Task: estimate the GGA-PBEsol result for CsGeFI2 (space group P4/mmm, No. 123).
Answer: elastic Debye temperature 184.6 K